| formula | case | functional | remark | result |
|---|---|---|---|---|
| single gas-phase pair of neutral Si and Hf atoms | lowest state found, referenced to the free atoms | scalar-relativistic r2SCAN | not checked against measurements; lacks spin-orbit coupling, which matters here | interaction energy ΔE_int at 1.5 Å 11.91 eV; interaction energy ΔE_int at 1.6 Å 6.951 eV; interaction energy ΔE_int at 1.8 Å 0.985 eV; interaction energy ΔE_int at 2 Å -1.766 eV; interaction energy ΔE_int at 2.2 Å -2.738 eV |
| single gas-phase pair of neutral K and I atoms | lowest state found, referenced to the free atoms | scalar-relativistic CCSD(T) | not checked against measurements | interaction energy ΔE_int at 0.9 Å 268.8 eV; interaction energy ΔE_int at 1 Å 186.3 eV; interaction energy ΔE_int at 1.1 Å 130.4 eV; interaction energy ΔE_int at 1.2 Å 91.11 eV; interaction energy ΔE_int at 1.3 Å 63.24 eV; interaction energy ΔE_int at 1.4 Å 44.28 eV |
| single gas-phase pair of neutral Be and Mg atoms | lowest state found, referenced to the free atoms | scalar-relativistic CCSD(T) | not checked against measurements | interaction energy ΔE_int at 2.2 Å 0.821 eV |
| single gas-phase pair of neutral Li and Y atoms | lowest state found, referenced to the free atoms | scalar-relativistic LDA | not checked against measurements | interaction energy ΔE_int at 1.4 Å 5.921 eV; interaction energy ΔE_int at 1.5 Å 3.946 eV; interaction energy ΔE_int at 1.6 Å 2.645 eV; interaction energy ΔE_int at 1.8 Å 1.125 eV; interaction energy ΔE_int at 2 Å 0.258 eV; interaction energy ΔE_int at 2.2 Å -0.280 eV |
| single gas-phase pair of neutral Tc and Hf atoms | lowest state found, referenced to the free atoms | scalar-relativistic PBE0 | not checked against measurements; lacks spin-orbit coupling, which matters here | interaction energy ΔE_int at 1.8 Å -1.870 eV; interaction energy ΔE_int at 2 Å -3.729 eV |
| single gas-phase pair of neutral Ni and La atoms | lowest state found, referenced to the free atoms | scalar-relativistic PBE0 | not checked against measurements | interaction energy ΔE_int at 0.7 Å 699.9 eV; interaction energy ΔE_int at 0.8 Å 409.6 eV; interaction energy ΔE_int at 0.9 Å 238.8 eV; interaction energy ΔE_int at 1 Å 140.2 eV; interaction energy ΔE_int at 1.1 Å 83.38 eV; interaction energy ΔE_int at 1.2 Å 49.86 eV |
| an isolated pair of neutral C and Ti atoms | lowest electronic state found, relative to the separate atoms | scalar-relativistic MP2 | not checked against measurements | interaction energy ΔE_int at 0.1 Å 9692.3 eV; interaction energy ΔE_int at 0.125 Å 6804.1 eV; interaction energy ΔE_int at 0.15 Å 5016.5 eV; interaction energy ΔE_int at 0.2 Å 2953.7 eV; interaction energy ΔE_int at 0.25 Å 1850.4 eV; interaction energy ΔE_int at 0.3 Å 1219.5 eV |
| single gas-phase pair of neutral P and Pd atoms | lowest state found, referenced to the free atoms | scalar-relativistic Hartree-Fock | not checked against measurements | interaction energy ΔE_int at 1.2 Å 38.01 eV; interaction energy ΔE_int at 1.3 Å 23.51 eV; interaction energy ΔE_int at 1.4 Å 14.48 eV; interaction energy ΔE_int at 1.5 Å 8.763 eV; interaction energy ΔE_int at 1.6 Å 5.115 eV; interaction energy ΔE_int at 1.8 Å 1.355 eV |
| single gas-phase pair of neutral Ni and Kr atoms | lowest state found, referenced to the free atoms | scalar-relativistic MP2 | not checked against measurements | interaction energy ΔE_int at 2.2 Å 0.351 eV; interaction energy ΔE_int at 2.4 Å 0.115 eV |
| single gas-phase pair of neutral O and I atoms | lowest state found, referenced to the free atoms | scalar-relativistic CCSD(T) | not checked against measurements | interaction energy ΔE_int at 1.8 Å -2.325 eV |
| single gas-phase pair of neutral Sc and Sr atoms | lowest state found, referenced to the free atoms | scalar-relativistic MP2 | not checked against measurements | interaction energy ΔE_int at 0.9 Å 207.1 eV; interaction energy ΔE_int at 1 Å 136.2 eV; interaction energy ΔE_int at 1.1 Å 91.88 eV; interaction energy ΔE_int at 1.2 Å 62.79 eV; interaction energy ΔE_int at 1.3 Å 43.14 eV; interaction energy ΔE_int at 1.4 Å 29.89 eV |
| an isolated pair of neutral He atoms | lowest electronic state found, relative to the separate atoms | scalar-relativistic r2SCAN | this method missed its lab check on noble gases' repulsion below 80 eV | interaction energy ΔE_int at 2 Å 0.074 eV; interaction energy ΔE_int at 2.2 Å 0.036 eV |
| single gas-phase pair of neutral Li and Si atoms | lowest state found, referenced to the free atoms | scalar-relativistic r2SCAN | not checked against measurements | interaction energy ΔE_int at 0.05 Å 8691.1 eV; interaction energy ΔE_int at 0.07 Å 5572.9 eV; interaction energy ΔE_int at 0.1 Å 3339.1 eV; interaction energy ΔE_int at 0.125 Å 2353.3 eV; interaction energy ΔE_int at 0.15 Å 1735.9 eV; interaction energy ΔE_int at 0.2 Å 1044.8 eV |
| single gas-phase pair of neutral B and Sb atoms | lowest state found, referenced to the free atoms | scalar-relativistic r2SCAN | not checked against measurements | interaction energy ΔE_int at 0.125 Å 11575.2 eV; interaction energy ΔE_int at 0.15 Å 8438.4 eV; interaction energy ΔE_int at 0.2 Å 4963.8 eV; interaction energy ΔE_int at 0.25 Å 3117.0 eV; interaction energy ΔE_int at 0.3 Å 2049.9 eV; interaction energy ΔE_int at 0.35 Å 1412.6 eV |
| an isolated pair of neutral Si and Cl atoms | lowest electronic state found, relative to the separate atoms | scalar-relativistic LDA | not checked against measurements | interaction energy ΔE_int at 0.125 Å 11881.3 eV; interaction energy ΔE_int at 0.15 Å 8678.9 eV; interaction energy ΔE_int at 0.2 Å 5019.2 eV; interaction energy ΔE_int at 0.25 Å 3151.7 eV; interaction energy ΔE_int at 0.3 Å 2128.7 eV; interaction energy ΔE_int at 0.35 Å 1535.1 eV |
| single gas-phase pair of neutral Br and Rh atoms | lowest state found, referenced to the free atoms | scalar-relativistic PBE0 | not checked against measurements; the basis may hold a barely bound electron too tightly | interaction energy ΔE_int at 0.35 Å 6472.6 eV; interaction energy ΔE_int at 0.4 Å 4563.7 eV |
| single gas-phase pair of neutral Co and Xe atoms | lowest state found, referenced to the free atoms | scalar-relativistic r2SCAN | not checked against measurements; r2SCAN's free Co atom has a configuration that isn't the lowest in CCSD(T) | interaction energy ΔE_int at 1.6 Å 11.71 eV; interaction energy ΔE_int at 1.8 Å 4.907 eV; interaction energy ΔE_int at 2 Å 2.102 eV; interaction energy ΔE_int at 2.2 Å 0.827 eV; interaction energy ΔE_int at 2.4 Å 0.234 eV; interaction energy ΔE_int at 2.6 Å 0.014 eV |
| single gas-phase pair of neutral Be and Hf atoms | lowest state found, referenced to the free atoms | scalar-relativistic CCSD(T) | not checked against measurements; lacks spin-orbit coupling, which matters here | interaction energy ΔE_int at 2.2 Å -0.118 eV |
| an isolated pair of neutral Nb and Sn atoms | lowest electronic state found, relative to the separate atoms | scalar-relativistic LDA | not checked against measurements | interaction energy ΔE_int at 2.4 Å -2.803 eV |
| single gas-phase pair of neutral S and Sr atoms | lowest state found, referenced to the free atoms | scalar-relativistic LDA | not checked against measurements | interaction energy ΔE_int at 0.2 Å 11149.1 eV; interaction energy ΔE_int at 0.25 Å 6829.2 eV; interaction energy ΔE_int at 0.3 Å 4448.1 eV; interaction energy ΔE_int at 0.35 Å 3065.8 eV; interaction energy ΔE_int at 0.4 Å 2212.1 eV; interaction energy ΔE_int at 0.45 Å 1621.8 eV |
| single gas-phase pair of neutral Al and Kr atoms | lowest state found, referenced to the free atoms | scalar-relativistic PBE0 | not checked against measurements | interaction energy ΔE_int at 1.1 Å 68.92 eV; interaction energy ΔE_int at 1.2 Å 48.38 eV; interaction energy ΔE_int at 1.3 Å 33.73 eV; interaction energy ΔE_int at 1.4 Å 23.42 eV; interaction energy ΔE_int at 1.5 Å 16.27 eV; interaction energy ΔE_int at 1.6 Å 11.34 eV |
| single gas-phase pair of neutral K and Kr atoms | lowest state found, referenced to the free atoms | scalar-relativistic ωB97M-V | not checked against measurements | interaction energy ΔE_int at 0.25 Å 7550.7 eV; interaction energy ΔE_int at 0.3 Å 4929.3 eV; interaction energy ΔE_int at 0.35 Å 3413.1 eV; interaction energy ΔE_int at 0.4 Å 2462.6 eV; interaction energy ΔE_int at 0.45 Å 1764.8 eV; interaction energy ΔE_int at 0.5 Å 1280.0 eV |
| single gas-phase pair of neutral V and Pt atoms | lowest state found, referenced to the free atoms | scalar-relativistic ωB97M-V | not checked against measurements; lacks spin-orbit coupling, which matters here | interaction energy ΔE_int at 1 Å 143.2 eV; interaction energy ΔE_int at 1.1 Å 86.73 eV; interaction energy ΔE_int at 1.2 Å 52.06 eV; interaction energy ΔE_int at 1.3 Å 30.40 eV; interaction energy ΔE_int at 1.4 Å 17.02 eV; interaction energy ΔE_int at 1.5 Å 8.826 eV |
| single gas-phase pair of neutral He and Os atoms | lowest state found, referenced to the free atoms | scalar-relativistic Hartree-Fock | not checked against measurements; lacks spin-orbit coupling, which matters here | interaction energy ΔE_int at 2 Å 1.003 eV; interaction energy ΔE_int at 2.2 Å 0.664 eV; interaction energy ΔE_int at 2.4 Å 0.435 eV; interaction energy ΔE_int at 2.6 Å 0.280 eV; interaction energy ΔE_int at 2.8 Å 0.178 eV; interaction energy ΔE_int at 3 Å 0.112 eV |